Calculated properties

formula, space group, theory, absorption of a small sphere in water (400 to 700 nm) [μm²/μm³], absorption of a small sphere in water (700 to 1350 nm) [μm²/μm³]
LiPd6Pt, Fm-3m, r2SCAN, 17, 2.0
orthorhombic Y-Au-Al compound Y3Au2Al7, Cmmm, r2SCAN, 16, 6.0